Calculated properties

Compound & Case & Method & Remark & Leaving-group distance d(Y–O_lg) at the attacked Y [Å] & Internuclear distance r between the attacked yttrium and the nitrogen of the attacking molecule [Å] & d(N_molecule–H_transferred) [Å] & Interatomic distance between the departing O and the migrating H [Å] \\
\hline
amorphous Y2O3 network & reaction Y-O + NH3 → Y-NH2 + H-O of one molecule with one Y-O bond, at one 2.12 Å bond picked for a low transition state, with the attacked Y bonded to 5 O, and the leaving O to 4 Y at angles of 96°, 98° and 160° to the bond, in the product & r²SCAN+rVV10 & a learned potential made the glass; other bonds change too; the attacked bond doesn't fully break & 2.40 & 2.69 & 1.87 & 0.99 \\